{"compound": "LaBaSiGe", "space_group": "Cmc21, orthorhombic", "method": "PBEsol+D3(BJ)", "remark": "doubtful: it includes the strain energy of another functional's geometry", "ΔEf [eV atom⁻¹]": -0.71}
{"compound": "FeTi3N", "space_group": "Cmcm, orthorhombic", "system": "S incorporated on the N sublattice (SN), 1/6 substitution", "method": "SevenNet-0 (machine-learned potential)", "energy of substitution [eV]": 1.80}
{"compound": "Ga2Ru", "space_group": "Fddd, orthorhombic", "system": "Re incorporated on the Ru sublattice (ReRu), 1/16 substitution", "observed": "undoped Ga2Ru (Fddd): optical gap = 0.85 eV (300 K, direct)", "method": "HSE06", "theoretical maximum gap around the Fermi energy [eV]": 0.574, "theoretical energy gap between occupied and unoccupied states [eV]": 0.000}
{"compound": "ordered RhAs0.5Sb0.5 (001) surface", "space_group": "P21/c, monoclinic", "system": "t_film = 14.4 Å", "method": "HSE06", "electronic density of states near the Fermi level (within about 0.2 eV) [states/eV per atom]": 0.431}